Computed values

- Ca2LaN2 [R-3m], neutral La-on-Ca antisite, 35-atom cell: HSE06+D3(BJ) density of states within about 0.4 eV of the Fermi level 0.161 states/eV per atom